Simulation summary

delafossite AgCoO2 (space group R-3m) by r²SCAN+U → atomic volume 10.9 Å³ per atom
Al$_{3}$Re$_{4}$ (space group I4/mmm) by r²SCAN, Reuss's bound at 300 K → Reuss bulk modulus K$_{R}$ at room temperature (r2SCAN) 241.9 GPa
Cl$_{2}$CsF (space group Pnma), wavelength: 193 by DFT-HSE06 → Δn at 193 nm (HSE06 bands) 1.389
BaOs$_{2}$Re$_{2}$Si$_{4}$ (space group C2/m) by BEEF-vdW → ΔE$_{f}$ -0.25 eV/atom